DFT results

| Crystal | Case | Method | Remark | Spin population summed over all Hf atoms [electrons] | Spin population summed over all O atoms [electrons] | Spin population summed over all Ru atoms [electrons] |
|---|---|---|---|---|---|---|
| m-HfO₂ | Ru substitutional on Hf, charge state -3, total spin 1/2, approximate point group C1 | HSE06 | this charge is never the stable one | -0.03 | 0.09 | 0.94 |